eta-Zr4Ru2N, Ru_i⁰, 28-atom cell, from the pure elements by MACE-MPA-0 (machine-learned potential) => formation energy E_f 4.00 eV